formula & space group & system & theory & remark & result \\
\hline
B4CO4 & I-4 & (110) surface, 16.1 Å film & DFT-LDA & doubtful: it includes the strain energy of another functional's geometry & specific surface energy 1.6 J m⁻² \\
Cu₂PtFe(110) slab & P4mm, No. 99 & 7.6 Å thin film & DFT-LDA & - & density of states within about 0.2 eV of the Fermi energy 0.728 states/eV per atom; degree of spin polarisation around E_F -47.50 %; largest local spin magnetic moment μ_spin 3.019 Bohr magnetons \\